DFT results

V_O + H near the interface of a-Al₂O₃ on a-InGa₃Zn₂O₈, 2.6 Å into the a-InGa₃Zn₂O₈ from interface 1
functional: TASK
remark: one site in one model; one charge is only metastable; the glass itself may hold the carrier; the passivant doesn't stay bonded at the defect; includes a wider rearrangement of the stack; the same calculation in HSE06 missed its lab check
+3/+2 CTL referenced to the VBM of amorphous InGa₃Zn₂O₈: 3.10 eV

V_O + N near the interface of a-HfO₂ on a-InGa₃Zn₂O₈, 0.7 Å into the a-InGa₃Zn₂O₈ from interface 1
functional: TASK
remark: one site in one model; a metastable level in HSE06; the glass itself may hold the carrier; includes a wider rearrangement of the stack; the same calculation in HSE06 missed its lab check
+1/0 CTL referenced to the VBM of amorphous InGa₃Zn₂O₈: 1.96 eV